Computed values

low-density amorphous structure of InGaZnO4 at 5.53 grams per cubic centimetre, O atom (bonded to 1 In, 1 Ga and 1 Zn; 3.56 Å from the defect) at interstitial H (charge +1; as a hydroxyl; nearest metals Ga at 2.4 Å, Ga at 2.5 Å, In at 2.7 Å, Ga at 2.8 Å and In at 3.5 Å) / HSE06 on r2SCAN geometries (remark: such values missed their lab check; a learned potential made the glass) / C_Q (e²qQ/h) of ¹⁷O 5.48 MHz